Simulation summary

When VMn₂B₄ (Immm) is calculated with r2SCAN meta-GGA, the net magnetization is 0.65 Bohr magnetons per atom.
We ran revTPSS on WAl₁₂ (Im-3) and found that its net magnetization is 0.00 Bohr magnetons per atom.
We ran r2SCAN meta-GGA on YPt₂Sn (P6₃/mmc) and found that its net magnetization is 0.00 Bohr magnetons per atom.
We ran r2SCAN meta-GGA on TaV₁₅P₆₄ (C2) and found that its net magnetization is 0.00 Bohr magnetons per atom.
When Sr₂NiMoO₆ (strontium nickel molybdate) (I4/m) is calculated with r2SCAN+U, the net magnetization is 0.00 Bohr magnetons per atom.
We ran r2SCAN meta-GGA on SrAuAl₄Ge₂ (P4/mmm) and found that its net magnetization is 0.00 Bohr magnetons per atom.
We ran r2SCAN meta-GGA on Ti₅MoN₆ (P-3m1) and found that its net magnetization is 0.00 Bohr magnetons per atom.
When beta-calcium nitride is calculated with r2SCAN meta-GGA, the net magnetization is 0.00 Bohr magnetons per atom.
When HgCd₁₅Zn₁₆Se₃₂ (I-4m2) is calculated with HSEsol, the net magnetization is 0.00 Bohr magnetons per atom.
When ordered Hg₀.₅Zn₀.₅Se (R3m) is calculated with rev-vdW-DF2, the net magnetization is 0.00 Bohr magnetons per atom.
We ran r2SCAN+rVV10 on Rh2VTe2 (Pbam) and found that its net magnetization is 0.00 Bohr magnetons per atom.
When HgO (I4/mmm) is calculated with HSE06 hybrid DFT, the net magnetization is 0.00 Bohr magnetons per atom.